DFT results

PBEsol on rescaled RPBE geometries run on Ni (space group No. 225), fluorine in an interstitial position, ferromagnetic, p(F2) = 1 bar, assuming no compound formation (remark: not checked against measurements) finished: log10 of the fluorine solubility (atoms per host atom) at 100 °C = -29.8, log10 of the fluorine solubility (atoms per host atom) at 400 °C = -18.5, log10 of the fluorine solubility (atoms per host atom) at 800 °C = -13.1